{"formula": "Zr3Au3Zn3Al2Ga", "sg": "P-1", "xc": "HSE06 hybrid DFT", "calculated bandgap energy [eV]": 0.00}